{"compound": "orthorhombic TaWC₂", "space_group": "No. 25", "system": "neutral W-on-Ta antisite defect (W_Ta), calculated in a cell of 32 atoms", "method": "r²SCAN", "density of states within about 0.4 eV of the Fermi level [states/eV per atom]": 0.523}